Calculated properties

With r2SCAN+rVV10 and r2SCAN, we obtain for r-BN (space group R3m) a position of the strongest infrared absorption band of 1372 cm-1, an infrared intensity IIR of the strongest IR-active phonon of 2349 km/mol, a sum of infrared (IR) band intensities of 2444 km/mol and a frequency of the highest polar LO mode of 1622 cm-1. As measured, BN (cubic, F-43m) has a zone-centre LO phonon of 1305 cm⁻¹ (polycrystal, Raman scattering). With DFT (r2SCAN), we obtain for Sn2PdSr2O8 (space group C2/m) a position of the strongest infrared absorption band of 463 cm-1, an infrared intensity IIR of the strongest IR-active phonon of 1979 km/mol, a sum of infrared (IR) band intensities of 7340 km/mol and a frequency of the highest polar LO mode of 658 cm-1. With DFT (r2SCAN), we obtain for lanthanum orthoantimonate (space group P21/c) a position of the strongest infrared absorption band of 428 cm-1, an infrared intensity IIR of the strongest IR-active phonon of 863 km/mol, a sum of infrared (IR) band intensities of 4672 km/mol and a frequency of the highest polar LO mode of 718 cm-1. With DFT (r2SCAN), we obtain for cubic perovskite HgRbF3 a position of the strongest infrared absorption band of 387 cm-1, an infrared intensity IIR of the strongest IR-active phonon of 665 km/mol, a sum of infrared (IR) band intensities of 1062 km/mol and a frequency of the highest polar LO mode of 447 cm-1. Calculations on anhydrous lithium hydroxide (space group P4/nmm) with r2SCAN+rVV10 and r2SCAN yield a position of the strongest infrared absorption band of 345 cm-1, an infrared intensity IIR of the strongest IR-active phonon of 477 km/mol, a sum of infrared (IR) band intensities of 1015 km/mol and a frequency of the highest polar LO mode of 3839 cm-1.